First-principles data

Within DFT-LDA, tetragonal Sn4Ta2Sc (#139) is found to have a calculated band-gap energy of 0.00 eV. orthorhombic CS2 (#60) was studied in HSE12s, where its calculated band-gap energy equals 4.05 eV.